DFT results

According to hybrid DFT (HSE06), BaLaAlO4 in Imma has a formation energy per atom of -2.93 eV/atom.
At the SOGGA level, HfCo2NiSi5 in P3m1 shows a formation energy per atom of -0.60 eV/atom.
According to vdW-DF3-opt2, Ba2SrBr6 in P-62m has a formation energy per atom of -2.54 eV/atom.
According to rev-vdW-DF2, AgMoP2S6 in P2/c has a formation energy per atom of -0.41 eV/atom.
According to DFT-LDA, La2FeRhO6 in R-3 (remark: doubtful: it includes the strain energy of another functional's geometry) has a formation energy per atom of -2.51 eV/atom.
According to DFT (PBEsol), Tl4CdHgS4 in P2/m has a formation energy per atom of -0.24 eV/atom.
According to hybrid DFT (HSE06), MgSc2ZrO6 in R3 has a formation energy per atom of -3.51 eV/atom.
According to hybrid DFT (HSE06), Ca2UP2O10 in C2/m has a formation energy per atom of -2.95 eV/atom.
At the DFT-LDA level, La2AgAuGa4 in Amm2 (remark: doubtful: it includes the strain energy of another functional's geometry) shows a formation energy per atom of -0.61 eV/atom.
At the BEEF-vdW level, Mn2FeIn3 in P4/mmm (remark: doubtful: it includes the strain energy of another functional's geometry) shows a formation energy per atom of 0.28 eV/atom.
At the hybrid DFT (HSE06) level, Sc3Ni4Zn2 in C2/m shows a formation energy per atom of -0.43 eV/atom.
At the DFT (PBEsol) level, PdGaBr6 in P-1 shows a formation energy per atom of -0.56 eV/atom.
According to DFT (PBEsol), Hg3STe2 in Imm2 has a formation energy per atom of -0.14 eV/atom.
According to DFT (PBEsol), Sc2PdNi3Al2 in P3m1 has a formation energy per atom of -0.67 eV/atom.
According to DFT (r2SCAN), Mo2Co3Al in Cmmm has a formation energy per atom of 0.02 eV/atom.
At the DFT (PBEsol) level, InAl3BSb5 in R3m shows a formation energy per atom of 0.13 eV/atom.
At the DFT (PBEsol) level, ordered GeS0.25Se0.25Te0.5 in P4/mmm shows a formation energy per atom of -0.10 eV/atom.
According to DFT (r2SCAN), CdBe4S2Se3 in Imm2 has a formation energy per atom of -0.94 eV/atom.
According to rev-vdW-DF2, VTi2Pt2S10 in P-3m1 has a formation energy per atom of -0.95 eV/atom.
At the DFT (PBEsol) level, Ag2SiTe3 in Imm2 shows a formation energy per atom of -0.01 eV/atom.
At the WC level, PdNi3Au3In3 in P3m1 (remark: doubtful: it includes the strain energy of another functional's geometry) shows a formation energy per atom of -0.14 eV/atom.
According to SevenNet-l3i5 (machine-learned potential), Al4NSb3 in Cm has a formation energy per atom of -0.15 eV/atom.
According to DFT (PBEsol), beta-cobalt tetraborate (ferromagnetic configuration) has a formation energy per atom of -2.17 eV/atom.
At the DFT (PBEsol) level, BeCd2Te3 in Cmc21 shows a formation energy per atom of -0.35 eV/atom.
At the vdW-DF-cx level, C7F9N in Fdd2 (remark: doubtful: it includes the strain energy of another functional's geometry) shows a formation energy per atom of -1.08 eV/atom.
At the vdW-DF-cx level, ordered Hf0.5Zr0.5In3 in P4/nmm (remark: doubtful: it includes the strain energy of another functional's geometry) shows a formation energy per atom of -0.19 eV/atom.
According to hybrid DFT (HSE06), ordered Hf0.5Zr0.5TiAs in Cmmm (remark: doubtful: it includes the strain energy of another functional's geometry) has a formation energy per atom of -1.08 eV/atom.
According to hybrid DFT (HSE06), ordered Ag2Al0.5Ga0.5BS4 in C2 has a formation energy per atom of -0.54 eV/atom.
According to PET-OMat-S (machine-learned potential), Ti2CoNiSi2 in R3m has a formation energy per atom of -0.39 eV/atom.
At the rev-vdW-DF2 level, ZrSeTe in Cm shows a formation energy per atom of -1.13 eV/atom.
According to DFT (r2SCAN), TlAgPtF6 in P312 has a formation energy per atom of -1.62 eV/atom.
According to MACE-MPA-0 (machine-learned potential), Pt3CuSi6 in R-3m has a formation energy per atom of -0.35 eV/atom.